Formula	Space group	Theory	Magnetic moment [μB/atom]
Hf₅MoCo₄	P4/mmm, tetragonal	LDA	0.11